Calculated properties

| Compound | Symmetry | Method | Result |
|---|---|---|---|
| rhombohedral PbZnF<sub>6</sub> | R-3, #148 | HSE06 | calculated smallest valence-to-conduction band separation at the same k-point 4.09 eV; calculated band gap in the presence of spin-orbit coupling 4.10 eV; calculated SOC-corrected minimum direct gap 4.10 eV |
| monoclinic Cs<sub>4</sub>HBr<sub>2</sub>F | P2/m, #10 | r2SCAN+rVV10 | average Bader volume per Cs atom 39.5 Å³; average Bader volume per H atom 20.2 Å³; average Bader volume per Br atom 45.9 Å³; average Bader volume per F atom 19.8 Å³ |
| orthorhombic MnHfSe<sub>3</sub> | Ama2, #40 | r2SCAN+rVV10 shifted to the HSE06 gap | calculated offset of the absorption onset above the band gap 0.47 eV; direct absorption onset at α = 10 μm⁻¹ 2.41 eV; direct optical absorption coefficient α at λ = 589 nm 3.2 per μm; η<sub>max</sub> of an ideal 0.5 μm thick solar cell (direct transitions only) 19.4 % |
| rhombohedral TlCa<sub>2</sub>TaO<sub>6</sub> | R3, #146 | r2SCAN | VB1–VB2 splitting 0.00 eV |
| trigonal CaAg<sub>5</sub>SbO<sub>6</sub> | P-31c, #163 | r2SCAN | per-atom electron population of the occupied Ag(4d) states 9.8; barycentre of the filled part of the Ag 4d band referenced to the valence band edge E<sub>v</sub> -3.04 eV; per-atom electron population of the occupied Sb(5s) states 0.7; barycentre of the filled part of the Sb 5s band referenced to the valence band edge E<sub>v</sub> -8.68 eV; per-atom electron population of the occupied Sb(5p) states 1.1; barycentre of the filled part of the Sb 5p band referenced to the valence band edge E<sub>v</sub> -5.38 eV |
| tetragonal Ca<sub>2</sub>AuAl<sub>7</sub> | P4mm, #99 | r2SCAN | per-atom electron population of the occupied Au(5d) states 9.6; centre of gravity of the occupied Au 5d states with respect to the Fermi energy -5.70 eV; per-atom electron population of the occupied Al(3p) states 2.4; centre of gravity of the occupied Al 3p states with respect to the Fermi energy -3.27 eV |
| monoclinic CsCaTiCl<sub>6</sub> | C2, #5 | r2SCAN+U+rVV10 | mean Bader charge on cesium atoms 0.90 e; mean Bader charge on calcium atoms 1.59 e; mean Bader charge on titanium atoms 1.94 e; mean Bader charge on chlorine atoms -0.74 e |
| trigonal SrMnF<sub>6</sub> | P-31c, #163 | r2SCAN+U | electron effective mass in the ab plane 26 m_0 |